Q: What does TPSS give for C2 Si1 Ti1 in R3m?
A: The calculated band-gap energy is 1.3 eV.

Task: estimate the DFT-PBE result for Al1 N4 Sc1 Y2 in I4/mmm (remark: without LO-TO splitting).
Answer: top zone-centre optical mode 610 cm^-1